First-principles data

kuramite Cu3SnS4 by PBE → density 4.60 g/cm³, energy above competing phases -16 meV/atom, cohesive energy 3.59 eV/atom, states at Fermi level 0.52 per eV per atom [measured: density 4.56 g/cm³ (kuramite)]